DFT results

formula & space group & method & average electron effective mass [m₀] \\
\hline
(NH4)2Cd3(SO4)3(OH)2·2H2O & Cmc21 & r²SCAN+rVV10 & 0.55 \\